DFT results

With optB86b-vdW on r²SCAN geometries, we obtain for vacancy-assisted Y migration in Si2Ti (Cmcm, no. 63) (Ti-site substitution plus Ti vacancy, a < c < b cell convention, element-rich limits at the elemental phases or spontaneous vacancy onset, ignoring other compounds) (remark: the same calculation in r2SCAN missed its lab check; an upper bound; diffusion in real samples may be far faster) an activation energy of diffusion with equilibrium vacancies (Ti-rich) of 8.14 eV and an activation energy of diffusion with equilibrium vacancies (Si-rich) of 6.45 eV.

With optB86b-vdW on r²SCAN geometries, we obtain for vacancy-assisted Fe migration in NTa (P-6m2, no. 187) (Ta-substitutional, in a pair with V_Ta, rich limits at Δμi = 0 or zero vacancy formation energy, whichever is reached first, without other compounds) (remark: the same calculation in r2SCAN missed its lab check; diffusion in real samples may be far faster) an activation energy of diffusion with equilibrium vacancies (Ta-rich) of 6.44 eV and an activation energy of diffusion with equilibrium vacancies (N-rich) of 3.77 eV.

Calculations on vacancy-assisted Be migration in AlNTi2 (P63/mmc, no. 194) (substitutional on the Al site, paired with V_Al) with PBEsol on r²SCAN geometries (remark: the same calculation in r2SCAN missed its lab check; diffusion in real samples may be far faster) yield an activation energy of diffusion with equilibrium vacancies (against bulk Al) of 4.00 eV.

With optB86b-vdW on r²SCAN geometries, we obtain for vacancy-assisted Pd migration in AlRh (Pm-3m, no. 221) (Al-substitutional, in a pair with V_Al, rich limits at Δμi = 0 or zero vacancy formation energy, whichever is reached first, without other compounds) (remark: the same calculation in r2SCAN missed its lab check; may not be converged with the cell's size; an upper bound; diffusion in real samples may be far faster) an activation energy of diffusion with equilibrium vacancies (Rh-rich) of 3.04 eV and an activation energy of diffusion with equilibrium vacancies (Al-rich) of 4.77 eV.

With r2SCAN meta-GGA, we obtain for vacancy-assisted Ga migration in RuTi (Pm-3m, no. 221) (Ru-substitutional, in a pair with V_Ru, rich limits at Δμi = 0 or zero vacancy formation energy, whichever is reached first, without other compounds) (remark: this method missed its lab check; an upper bound; diffusion in real samples may be far faster) an activation energy of diffusion with equilibrium vacancies (Ru-rich) of 7.08 eV and an activation energy of diffusion with equilibrium vacancies (Ti-rich) of 5.38 eV.

Calculations on vacancy-assisted Ta migration in CW2 (P-31m, no. 162) (W-substitutional, in a pair with V_W, rich limits at Δμi = 0 or zero vacancy formation energy, whichever is reached first, without other compounds) with optB86b-vdW on r²SCAN geometries (remark: the same calculation in r2SCAN missed its lab check; diffusion in real samples may be far faster) yield an activation energy of diffusion with equilibrium vacancies (W-rich) of 4.67 eV and an activation energy of diffusion with equilibrium vacancies (C-rich) of 4.60 eV.

With PBEsol on r²SCAN geometries, we obtain for vacancy-assisted Ni migration in CMo (P-6m2, no. 187) (C-substitutional, in a pair with V_C, rich limits at Δμi = 0 or zero vacancy formation energy, whichever is reached first, without other compounds) (remark: the same calculation in r2SCAN missed its lab check; diffusion in real samples may be far faster) an activation energy of diffusion with equilibrium vacancies (Mo-rich) of 3.23 eV and an activation energy of diffusion with equilibrium vacancies (C-rich) of 3.68 eV.

Calculations on vacancy-assisted Bi migration in Ti (P63/mmc, no. 194) (substitutional on the Ti site, paired with V_Ti) with r2SCAN meta-GGA (remark: this method missed its lab check on differences between solutes) yield an activation energy of diffusion with equilibrium vacancies of 2.57 eV and an activation energy of diffusion at a fixed vacancy concentration of 0.23 eV.

Calculations on vacancy-assisted Ta migration in NNb2 (P-31m, no. 162) (Nb-substitutional, in a pair with V_Nb, rich limits at Δμi = 0 or zero vacancy formation energy, whichever is reached first, without other compounds) with optB86b-vdW on r²SCAN geometries (remark: the same calculation in r2SCAN missed its lab check; diffusion in real samples may be far faster) yield an activation energy of diffusion with equilibrium vacancies (Nb-rich) of 6.45 eV and an activation energy of diffusion with equilibrium vacancies (N-rich) of 4.87 eV.

With PBEsol on r²SCAN geometries, we obtain for vacancy-assisted Bi migration in Al2Cu (I4/mcm, no. 140) (Al-substitutional, in a pair with V_Al, rich limits at Δμi = 0 or zero vacancy formation energy, whichever is reached first, without other compounds) (remark: the same calculation in r2SCAN missed its lab check; an upper bound; diffusion in real samples may be far faster) an activation energy of diffusion with equilibrium vacancies (Cu-rich) of 1.68 eV and an activation energy of diffusion with equilibrium vacancies (Al-rich) of 1.95 eV.

Calculations on vacancy-assisted Si migration in N3Nb4 (I4/mmm, no. 139) (Nb-substitutional, in a pair with V_Nb, rich limits at Δμi = 0 or zero vacancy formation energy, whichever is reached first, without other compounds) with r2SCAN meta-GGA (remark: this method missed its lab check; diffusion in real samples may be far faster) yield an activation energy of diffusion with equilibrium vacancies (Nb-rich) of 4.65 eV and an activation energy of diffusion with equilibrium vacancies (N-rich) of 3.02 eV.

Calculations on vacancy-assisted Sn migration in IrO2 (P42/mnm, no. 136) (Ir-substitutional, in a pair with V_Ir, rich limits at Δμi = 0 or zero vacancy formation energy, whichever is reached first, without other compounds) with optB86b-vdW on r²SCAN geometries (remark: the same calculation in r2SCAN missed its lab check; a structure wasn't relaxed in its final electronic state; diffusion in real samples may be far faster) yield an activation energy of diffusion with equilibrium vacancies (Ir-rich) of 7.62 eV and an activation energy of diffusion with equilibrium vacancies (O-rich) of 4.78 eV.